Simulation summary

MgPb₄SSe₄ in I4/m by PBEsol → mean electron mass 0.19 electron masses
Li₂CdSiSe₂Te₂ in Fmm2 by HSE06 (remark: doubtful) → mean electron mass 0.26 electron masses
LuInSe₂ in R3̄m by r2SCAN → mean electron mass 1.09 electron masses
B2AsP in P-4m2 by GFN1-xTB (tight binding) → mean electron mass 0.37 electron masses
Al₅PSb₄ in R3m, (0001) in-plane biaxial strain of +1% by HSE06 → mean electron mass 0.17 electron masses
Kr in Fm-3m, at 6 GPa by LDA → mean electron mass 0.34 electron masses [expt.: Kr (solid, Fm-3m) at ambient pressure: electron mass 0.5 m_e (from Wannier series of methyl iodide impurity, impurity absorption spectra)]
C10H5ClO3 in P-1, at 6 GPa by rVV10 → mean electron mass 2.60 electron masses
SiGeO₄ in I4̄, shear strain of +1.8% between the [100] and [001] directions by LMBJ → mean electron mass 0.75 electron masses